First-principles data

Q: What does time-dependent LDA give for Re3B4C [P63/mmc]?
A: The energy loss at the strongest EEL peak by time-dependent density functional theory is 28.6 eV.